The (11-20) face of GaBP2 in P3m1, No. 156 (7.0 Å film) was studied in PBEsol, where its ionization potential equals 5.34 eV.
The (110) face of Fe2HfF8 in I-42m, No. 121 (3.5 Å film) was studied in PBEsol (remark: doubtful: the cell isn't fully relaxed), where its computed bandgap equals 0.30 eV.
Within HSE06, β-NaN3 is found to have a computed smallest valence-to-conduction band gap at the same k-point of 5.922 eV.
Within r2SCAN, a neutral Mo interstitial in W2Mo2STe7 in P1 (24-atom cell, from the pure elements) (remark: doubtful: it includes the strain energy of another functional's geometry) is found to have a defect formation energy of 3.20 eV.
Within LDA, BaHfWN4 in P21/m, No. 11 is found to have a conduction-band effective mass of 1.65 m_e.
Ba2SrWO6 in C2/m, No. 12 was studied in PET-OMAD-S (machine-learned potential), where its V/N equals 15.6 Å3/atom.
An ultrathin sheet of BiGaSnTe in R3m, No. 160 (2 layers) was studied in LDA, where its energy of cleavage equals 0.30 J m⁻².
Within r2SCAN+D4, N substituting for O (site 1 of 6) in La3LuO6 in Pm (1 in 18) is found to have a net magnetic moment of the simulation cell (spin only) of 1 Bohr magnetons and a maximum atom-resolved spin moment of 0.716 Bohr magnetons.